Within PET-OMat-S+D3(BJ) (machine-learned potential), MgZn2N2 [P-3m1] (+2% biaxial strain in the (0001) plane, other dimensions held) is found to have a strain-induced change in total energy of 9.359 meV per atom and a mean in-plane stress σ_∥ (positive = tensile) of 6.655 GPa.

TeSe₂ [C2/m] (-1% uniaxial strain along [001]) was studied in r²SCAN+D4, where its strain-induced change in total energy equals 0.257 meV per atom and its stress along the uniaxial loading direction (positive for tension) equals -0.334 GPa.

wurtzite InP [P63mc] (-2.4% biaxial strain in the (11-20) plane) was studied in DFT (r2SCAN), where its strain-induced change in total energy equals 12.13 meV per atom and its mean in-plane stress σ_∥ (positive = tensile) equals -3.138 GPa.

CaZrIr₂ [P4/mmm] (-1.5% biaxial strain in the (001) plane) was studied in hybrid DFT (HSE06), where its strain-induced change in total energy equals 7.559 meV per atom and its mean in-plane stress σ_∥ (positive = tensile) equals -4.250 GPa.

Within PBEsol+D3, rock-salt NaF [Fm-3m] (+3% biaxial strain in the (111) plane, other dimensions held) is found to have a strain-induced change in total energy of 7.292 meV per atom and a mean in-plane stress σ_∥ (positive = tensile) of 2.904 GPa.

Within BLYP+D3(BJ), Al₂O₃ [R3m] (+3% biaxial strain in the (0001) plane, other dimensions held) is found to have a strain-induced change in total energy of 27.47 meV per atom and a mean in-plane stress σ_∥ (positive = tensile) of 14.70 GPa.

Within DFT-PBEsol, BN [F4̄3m] (+3.6% uniaxial strain along [111]) is found to have a strain-induced change in total energy of 21.34 meV per atom and a stress along the uniaxial loading direction (positive for tension) of 31.34 GPa.

Within DFT (r2SCAN), Zn₃Cd₂In₂S₈ [F222] (-3.6% biaxial strain in the (001) plane, other dimensions held) is found to have a strain-induced change in total energy of 24.46 meV per atom and a mean in-plane stress σ_∥ (positive = tensile) of -5.088 GPa.

trigonal Se [P3₁21] (+1.6% biaxial strain in the (11-20) plane) was studied in rev-vdW-DF2, where its strain-induced change in total energy equals 2.503 meV per atom and its mean in-plane stress σ_∥ (positive = tensile) equals 1.011 GPa.

Within PET-OMAD-S+D3(BJ) (machine-learned potential), W3MoS4Te4 [P3m1] (-1% biaxial strain in the (0001) plane) is found to have a strain-induced change in total energy of 2.823 meV per atom and a mean in-plane stress σ_∥ (positive = tensile) of -2.345 GPa.

Al₂BAs₃ [P3m1] (+1% biaxial strain in the (0001) plane) was studied in MACE-MPA-0 (machine-learned potential), where its strain-induced change in total energy equals 1.985 meV per atom and its mean in-plane stress σ_∥ (positive = tensile) equals 1.549 GPa.

Sc₂HfN [Immm] (+1.2% biaxial strain in the (001) plane) was studied in PET-OMat-S (machine-learned potential), where its strain-induced change in total energy equals 4.206 meV per atom and its mean in-plane stress σ_∥ (positive = tensile) equals 3.047 GPa.

Within DFT-PBEsol, InGaN₂ [P4̄m2] (+2% biaxial strain in the (100) plane) is found to have a strain-induced change in total energy of 10.14 meV per atom and a mean in-plane stress σ_∥ (positive = tensile) of 6.069 GPa.

Within DFT (LDA), Ag2HgGeSe2Te2 [Fmm2] (+3% uniaxial strain along [100]) is found to have a strain-induced change in total energy of 2.701 meV per atom and a stress along the uniaxial loading direction (positive for tension) of 1.016 GPa.

Ge₅SSeTe₃ [Cm] (-1% biaxial strain in the (001) plane) was studied in DFT-PBEsol, where its strain-induced change in total energy equals 1.165 meV per atom and its mean in-plane stress σ_∥ (positive = tensile) equals -0.799 GPa.

Within DFT-PBEsol, HfZrGe2O8 [I-4m2] (-0.8% biaxial strain in the (100) plane) is found to have a strain-induced change in total energy of 2.289 meV per atom and a mean in-plane stress σ_∥ (positive = tensile) of -3.988 GPa.